Calculated properties

According to MACE-MPA-0 (machine-learned potential), AlIn$_{3}$NPSb$_{2}$ [Pm] (remark: doubtful: the cell and its end members may not have kept one structure) has an energy of mixing from In3AlP2Sb2 and In3AlN2Sb2 in the Pm structure of 61.01 meV/atom.